First-principles data

Al2BP3 [Imm2, No. 44] by GGA-PBEsol => ΔE_f -0.38 eV per atom
Ga2AlNAs2 [Cm] by rev-vdW-DF2 => calculated electronic band gap 0.00 eV